First-principles data

V₂MoSe₄Te₂ (space group P3m1), fixed Ta₂MoSe₄Te₂ cell / r2SCAN+rVV10 / mean distance to the closest neighbouring atom 2.594 Å / average distance from the V site to its 6 nearest neighbors 2.535 Å